First-principles data

TiI4 adsorbed on clean TiN(100) surface (slab cell with a surface area of 1.16 nm²) was studied in r²SCAN+rVV10, where its minimum Ti(molecule)–N(surface) distance equals 1.98 Å, its minimum I(molecule)–Ti(surface) distance equals 2.88 Å, its maximum Ti-I bond strain in the molecule on adsorption equals 10 % and its net QTAIM (Bader) charge of the adsorbed species equals -0.89 e.